Calculated properties

We ran r2SCAN on ScMgCu4 (space group F-43m) and found that its wavelength (dip in reflectance) is 490 nm and its reflectance (dip in reflectance) is 52 %.
We ran r²SCAN+rVV10 on RbPbIrBr6 (space group P-31c) and found that its mean Bader charge (Rb) is 0.85 e, its mean Bader charge (Pb) is 1.19 e, its mean Bader charge (Ir) is 0.73 e and its mean Bader charge (Br) is -0.46 e.
When Tl3Ce3PaS8 (space group R-3m) is calculated with r²SCAN+rVV10, the electrons per atom (filled shells, Pa 6d) is 2.4, the electrons per atom (filled shells, Pa 5f) is 1.8, the band centre from the valence band top (filled shells, Pa 5f) is -1.31 eV, the electrons per atom (filled shells, S 3p) is 4.6 and the band centre from the valence band top (filled shells, S 3p) is -3.43 eV.
When LaSBr (space group P2_1/c) is calculated with r²SCAN+rVV10, the volume is 29.4 Å³ per atom.
We ran r2SCAN on Zr6MnSi2 (space group P-62m) and found that its plasma frequency is 2.50 eV, its rms Fermi velocity is 2.25 ×10⁵ m/s, its resistivity times mean free path is 19.3 ×10⁻¹⁶ Ω m², its lowest plasma frequency is 1.97 eV, its highest plasma frequency is 3.31 eV and its resistivity times mean free path along best axis is 11.1 ×10⁻¹⁶ Ω m².
When MgV2O6 (space group C2/m) is calculated with HSE06, the calculated band gap is 4.21 eV.
When Y4PtAsTe2 (space group P2/m) is calculated with r²SCAN+rVV10, the absorption of a small sphere in water (400 to 700 nm) is 8.5 μm²/μm³ and the absorption of a small sphere in water (700 to 1350 nm) is 14 μm²/μm³.
When Ca2CrWO6 (space group P-1) is calculated with r²SCAN+U, the net magnetic moment is 0.20 μB per atom.
We ran r²SCAN+rVV10 on In2GeS (space group I-42d) and found that its hole mass (in the ab plane) is 0.97 m_e and its hole mass (along c) is 0.99 m_e.
When Y2Ni3PtGe4 (space group P-4m2) is calculated with r2SCAN, the magnetisation is 0.056 T and the spin polarisation at Fermi level is -7 %.
When Ni7Ir (space group Fm-3m) is calculated with r2SCAN, the states at the Fermi level per eV per atom of its element (Ni 3d) is 1.22 and the states at the Fermi level per eV per atom of its element (Ir 5d) is 1.03.
We ran r2SCAN on InZrSeS (space group R3m) and found that its states at the Fermi level per eV per atom of its element (In 5s) is 0.080, its states at the Fermi level per eV per atom of its element (In 5p) is 0.75, its states at the Fermi level per eV per atom of its element (Zr 4d) is 0.88, its states at the Fermi level per eV per atom of its element (Se 4p) is 0.10 and its states at the Fermi level per eV per atom of its element (S 3p) is 0.11.
When Mg2TaAl5 (space group I4/mmm) is calculated with r2SCAN, the electrons per atom (filled shells, Ta 5d) is 4.4, the band centre from the Fermi level (filled shells, Ta 5d) is -2.62 eV, the electrons per atom (filled shells, Al 3p) is 2.4 and the band centre from the Fermi level (filled shells, Al 3p) is -3.85 eV.
We ran r2SCAN on Zr2PdAu (space group Pmc2_1) and found that its field gradient Vzz (Pd) is 7.23 ×10²¹ V/m², its field gradient's asymmetry (Pd) is 0.01, its quadrupole coupling size (Pd) is 115 MHz and its highest NQR line (Pd) is 34.6 MHz.
When ordered Rb0.5K0.5H (space group R-3m) is calculated with HSE06, the calculated band gap is 4.13 eV.
When Ba2Mg4AgGe3 (space group P-4m2) is calculated with r2SCAN, the states at the Fermi level per eV per atom of its element (Ba 5d) is 0.23, the states at the Fermi level per eV per atom of its element (Ag 4d) is 0.017, the states at the Fermi level per eV per atom of its element (Ge 4s) is 0.012 and the states at the Fermi level per eV per atom of its element (Ge 4p) is 0.34.
We ran r²SCAN+rVV10 on C4H12Cu3N20 (space group P-1) and found that its electron mass (at 6° from [101]) is 5.4 m_e and its electron mass (at 13° from [110]) is 9.5 m_e.
When AgBiOS (space group Pcca) is calculated with r2SCAN, the electron density of states mass is 0.39 m_e, the effective density of conduction states at 300 K is 6.1e+18 per cm³, the distance to the next conduction band is 0.11 eV, the hole mass is 0.72 m_e, the hole density of states mass is 1.8 m_e and the effective density of valence states at 300 K is 5.9e+19 per cm³.
When MgAg8Au2 (space group C2/m) is calculated with r2SCAN, the states at the Fermi level per eV per atom of its element (Ag 4d) is 0.039 and the states at the Fermi level per eV per atom of its element (Au 5d) is 0.068.
We ran r2SCAN on Ba3CaPt8 (space group R3m) and found that its colour CIELAB (L*) is 82, its colour CIELAB (a*) is -7, its colour CIELAB (b*) is 14 and its colour CIELAB (C*) is 16.
When RbLu(SO4)2 (space group P2/c) is calculated with r2SCAN, the mean Bader basin volume (Rb) is 26.1 Å³, the mean Bader basin volume (Lu) is 11.4 Å³, the mean Bader basin volume (S) is 3.5 Å³ and the mean Bader basin volume (O) is 15.5 Å³.
When Hf2RhIr (space group Pmmn) is calculated with r2SCAN, the states at Fermi level with spin-orbit coupling is 0.65 per eV per atom and the cohesive energy with spin-orbit coupling is 6.88 eV/atom.
We ran r2SCAN on Y2Mg3Ga4 (space group Cmce) and found that its resistivity times mean free path along worst axis is 33.7 ×10⁻¹⁶ Ω m².
When V3IrPt2 (space group Imma) is calculated with r2SCAN, the states at Fermi level with spin-orbit coupling is 0.61 per eV per atom and the cohesive energy with spin-orbit coupling is 5.72 eV/atom.
When Rb2Mn2C12O12·2H2O (space group P21/c) is calculated with HSE06, the calculated band gap is 3.39 eV.
When Sc4Ni2Cu3 (space group P-3m1) is calculated with r2SCAN, the interband ε2 (3 eV) is 10 and the interband ε2 (5 eV) is 8.0.
When Ni2HfSnO6 (space group R3) is calculated with r²SCAN+U, the shear modulus is 90.2 GPa, the Young's modulus is 235 GPa, the Poisson ratio is 0.30, the density is 7.61 g/cm³, the hydrostatic bulk modulus is 195 GPa and the universal anisotropy index is 0.08.
When Rb3Ag2CrF9 (space group P-3m1) is calculated with r²SCAN+U, the states at the Fermi level is 0.19 per eV per atom.
When Ta2RhCu (space group P4mm) is calculated with r2SCAN, the field gradient Vzz (Rh) is -8.86 ×10²¹ V/m², the field gradient's asymmetry (Rh) is 0.00, the field gradient Vzz (Cu) is -0.75 ×10²¹ V/m², the field gradient's asymmetry (Cu) is 0.00, the quadrupole coupling size (Cu) is 3.97 MHz and the highest NQR line (Cu) is 1.99 MHz.
When Fe3NiAs4 (space group Pm) is calculated with r2SCAN, the net magnetic moment is 0.23 μB per atom.
When MnAuZn3 (space group Cmcm) is calculated with r2SCAN, the states at the Fermi level per eV per atom of its element (Mn 3d) is 0.56, the states at the Fermi level per eV per atom of its element (Au 5d) is 0.085 and the states at the Fermi level per eV per atom of its element (Zn 3d) is 0.008.
We ran r²SCAN+rVV10 on Hg3ZrO2F6 (space group P-3m1) and found that its calculated least direct gap with spin-orbit coupling is 2.53 eV.